Calculated properties

cubic NbAlSr2O6 in Fm-3m, Cd-on-Nb substitution, site fraction 1/4 by SevenNet-0 (machine-learned potential) -> ΔE_sub 10.38 eV
hexagonal Nb3Ta2HfN6 in P-6m2, Ti-on-Ta substitution, site fraction 1/8 by r²SCAN+D3(BJ) -> ΔE_sub -1.21 eV
monoclinic Cd4MgS2Se3 in Cm, P-on-S substitution (next to 4 Cd), site fraction 1/6 by PET-OMAD-S+D3(BJ) (machine-learned potential) -> ΔE_sub 2.24 eV
Ta3B2 in P4/mbm, Ir substituting for Ta (6-fold site), 1 in 18 by r²SCAN+rVV10 -> ΔE_sub 1.87 eV
Y2RuNi3P4 in P-4m2, S substituting for P (site 2 of 3), 1 in 16 by DFT (PBEsol) -> ΔE_sub 0.39 eV
tetragonal Ni5CoMn2 in P4/mmm, Fe-on-Mn substitution (next to 12 Ni), site fraction 1/8 by DFT (PBEsol) -> ΔE_sub -0.03 eV
tetragonal Mg2Sr2SiGe in P4mm, Pb-on-Mg substitution, site fraction 1/8 by MS-B86bl (remark: doubtful: it includes the strain energy of another functional's geometry) -> ΔE_sub 1.06 eV
BaCuAs in P213, Ca substituting for Ba, 1 in 16 by MACE-MPA-0 (machine-learned potential) -> ΔE_sub 0.24 eV